Calculated properties

With Boltzmann equation in the hybrid HSE06, with Ag's mass set to 45, we obtain for AgMn4O8 (Cm) (temperature: 300, mass of: Ag, mass: 45.0) (remark: without scattering by spins, k-mesh untested) a BTE-calculated LTC along the b axis at 300 K using the HSE06 hybrid functional with one element assigned a different mass of 28.99 W m-1 K-1 and a lattice thermal conductivity along the c axis at 300 K (BTE, HSE06) with the atomic mass of one element altered of 6.67 W m-1 K-1.
With Boltzmann equation in the hybrid HSE06, with Pd's mass set to 63.5, we obtain for CuPdO2 (No. 53) (temperature: 300, mass of: Pd, mass: 63.5) (remark: without scattering by spins) a BTE-calculated LTC along the b axis at 300 K using the HSE06 hybrid functional with one element assigned a different mass of 68.23 W m-1 K-1 and a lattice thermal conductivity along the c axis at 300 K (BTE, HSE06) with the atomic mass of one element altered of 69.85 W m-1 K-1.
With Boltzmann equation in the hybrid HSE06, with Cr's mass set to 27, we obtain for MnCr2O4 (manganese(II) chromite) (No. 227) (temperature: 300, grain: 20, mass of: Cr, mass: 27.0) (remark: without scattering by spins) a BTE-calculated LTC along the b axis at 300 K using the HSE06 hybrid functional with one element assigned a different mass of 36.03 W m-1 K-1, a lattice thermal conductivity along the c axis at 300 K (BTE, HSE06) with the atomic mass of one element altered of 36.03 W m-1 K-1 and an orientationally averaged lattice thermal conductivity κ_lat with boundary scattering in 20 nm grains and a modified mass for one element (HSE06-BTE, T = 300 K) of 9.51 W m-1 K-1.
Calculations on KNiO2 (No. 12) (temperature: 300, mass of: K, mass: 156.0) with Boltzmann equation in the hybrid HSE06, with K's mass set to 156 (remark: without scattering by spins) yield a BTE-calculated LTC along the b axis at 300 K using the HSE06 hybrid functional with one element assigned a different mass of 1.24 W m-1 K-1 and a lattice thermal conductivity along the c axis at 300 K (BTE, HSE06) with the atomic mass of one element altered of 15.57 W m-1 K-1.